Simulation summary

Calculations on a P4/nmm PrSF(001)/P4/nmm LaSF(001) heterostructure, fit 2 with r²SCAN+rVV10 with HSE06 band edges (remark: 4f levels left out) yield a valence band lineup (PrSF measured from LaSF) of 0.240 eV and a conduction band lineup (PrSF measured from LaSF) of -0.0363 eV.